According to r2SCAN on HSE06 geometries, the sulfur–gallium complex (S$_{\mathrm{N}}$–Ga$_{\mathrm{Al}}$) in w-aluminum nitride (q = 0, S = 1/2, approximate Cs symmetry) has a combined contribution of all aluminum atoms to the net spin magnetisation of 0.27 electrons, a combined contribution of all gallium atoms to the net spin magnetisation of 0.29 electrons, a combined contribution of all nitrogen atoms to the net spin magnetisation of 0.45 electrons and a combined contribution of all sulfur atoms to the net spin magnetisation of 0.00 electrons.
At the HSE06 hybrid DFT level, the magnesium–gallium complex (Mg$_{\mathrm{Al}}$–Ga$_{\mathrm{Al}}$) in θ-aluminium oxide [C2/m, no. 12] (charge +1, spin 1, on the Al site with 4 O at a mean 1.77 Å and the Al site with 6 O at a mean 1.93 Å, about C1 symmetry) shows a combined contribution of all aluminum atoms to the net spin magnetisation of -0.03 electrons, a combined contribution of all gallium atoms to the net spin magnetisation of 0.00 electrons, a combined contribution of all magnesium atoms to the net spin magnetisation of -0.01 electrons and a combined contribution of all oxygen atoms to the net spin magnetisation of 2.04 electrons.